crystal & theory & remark & log10 of the desorption rate constant in s⁻¹ at 200 °C & log10 of the desorption rate constant in s⁻¹ at 300 °C & log10 of the desorption rate constant in s⁻¹ at 400 °C \\
\hline
SiH3OH adsorbed on Mo(111) & detailed balance with unit sticking on rev-vdW-DF2 & this method missed its lab check on binding energies & -2.7 & 0.7 & 3.0 \\
Si3H8 adsorbed on Ni-terminated δ-Ni2Si(100) (axes b < a < c) & detailed balance with unit sticking on RPBE//rev-vdW-DF2 & the same calculation in rev-vdW-DF2 missed its lab check on binding energies; an adsorbate has partly split & -4.6 & -0.5 & 2.4 \\
Rh(C2H4)2Cp adsorbed on Rh(111) & detailed balance with unit sticking on rev-vdW-DF2 & this method missed its lab check on binding energies & 2.7 & 5.2 & 7.0 \\
SiF3I adsorbed on Ru/Si-terminated CsCl-type RuSi(110) & detailed balance with unit sticking on rev-vdW-DF2 & this method missed its lab check on binding energies & 11.3 & 12.0 & 12.5 \\
cyclic adsorbate cyclo[CH(CH$_2$CH$_3$)CH$_2$CH$_2$CH$_2$CH$_2$] on a Ru(10$\bar{1}$5) slab & detailed balance with unit sticking on rev-vdW-DF2 & this method missed its lab check on binding energies & 5.8 & 7.8 & 9.1 \\
CF$_2$O/Ir(211) adsorption system & detailed balance with unit sticking on rev-vdW-DF2 & this method missed its lab check on binding energies & 5.7 & 7.6 & 8.9 \\
SiO adsorbed on Si-terminated tetragonal MoSi2(112) & detailed balance with unit sticking on rev-vdW-DF2 & this method missed its lab check on binding energies; the surface itself rearranges & -9.0 & -4.6 & -1.5 \\
SiClI$_3$ on the Si-terminated C49-TiSi$_2$(021) surface (a < c < b) & detailed balance with unit sticking on r2SCAN+rVV10//rev-vdW-DF2 & the same calculation in rev-vdW-DF2 missed its lab check on binding energies; some starts fell apart, so it may be short-lived & 11.8 & 12.7 & 13.3 \\
CH$_2$CHCHCH$_2$ adsorbed on TiN(100) exposing both N and Ti atoms & detailed balance with unit sticking on rev-vdW-DF2 & this method missed its lab check on binding energies & 6.4 & 8.4 & 9.7 \\